Simulation summary

* OsB (P63/mmc): time-dependent LDA energy loss at the strongest EEL peak by time-dependent density functional theory 29.2 eV
* 1T-tantalum diselenide: r2SCAN meta-GGA signed spin polarisation of the current (majority +, minority −) 0.0 %, lowest Drude plasma frequency in any crystal direction 2.69 eV, largest plasma energy ħω_p along any direction 5.24 eV, ρ_0λ 14.6 10⁻¹⁶ Ω m², ρ_0λ along the optimal transport axis 11.4 10⁻¹⁶ Ω m², product of bulk resistivity and mean free path along the least favourable axis 33.2 10⁻¹⁶ Ω m²
* Au3K2RbSb2 (R-3m): r2SCAN+rVV10 cell volume per atom 30.1 A^3/atom
* Ac2MgO6Zr (P21/c): DFT (PBEsol) electronic contribution to the dielectric constant 4.81, lowest optical phonon frequency at Γ 51 cm⁻¹, highest zone-centre phonon wavenumber with the longitudinal-optical (LO) correction 748 cm⁻¹, average frequency of the IR-active modes 104 cm⁻¹
* H2La2Se (P-3m1): r2SCAN meta-GGA cell volume per atom 20.5 A^3/atom
* B2RuW (Amm2): r2SCAN meta-GGA cell volume per atom 10.0 A^3/atom
* RbTeO2F (P21/m): an independent-particle absorption spectrum (r2SCAN, shifted to HSE06's gap) birefringence at a wavelength of 589 nm 0.169, refractive index at 589 nm 1.73, calculated absorption onset offset E_onset − E_g 0.02 eV
* Sb2Zn (P43212): r2SCAN+rVV10 cell volume per atom 26.8 A^3/atom
* As2FeKZn (I-4m2): r2SCAN meta-GGA average electron effective mass 1.24 m0
* Mo2O8RbSb (C2/c): r2SCAN+rVV10 ρ_calc 4.48 g cm⁻³, decomposition energy (negative if stable) 57 meV per atom, atomization energy per atom 5.21 eV per atom
* O8Sn3Tl4 (P-3m1): r2SCAN meta-GGA cell volume per atom 21.0 A^3/atom
* delafossite silver aluminate (R-3m): HSE06 hybrid DFT electronic contribution to the dielectric constant 4.87, lowest optical phonon frequency at Γ 95 cm⁻¹, highest zone-centre phonon wavenumber with the longitudinal-optical (LO) correction 831 cm⁻¹
* Mo2CH (P4/mmm): DFT (PBEsol) magnetic moment per atom 0.00 Bohr magnetons per atom
* NbO8UV (P-1): r2SCAN+rVV10 magnetic moment per atom 0.00 Bohr magnetons per atom
* H3Li3Pt (P4/mmm): r2SCAN meta-GGA bulk resistivity at room temperature 8.7 μΩ·cm
* Bi2F5HgSn (P-1): r2SCAN meta-GGA magnetic moment per atom 0.00 Bohr magnetons per atom